Simulation summary

- intermediate state of parallel-stacked bilayer InSe midway between the AbbA BccB and AbbA CaaC configurations, compressed along the stacking direction at 4 GPa, stacking written bottom first, anions in caps: LDA (remark: not checked against measurements) energy (enthalpy) relative to AbbA BccB stacking 69.90 meV per unit cell, distance from the top atomic plane of the lower layer to the bottom atomic plane of the upper layer 2.615 Å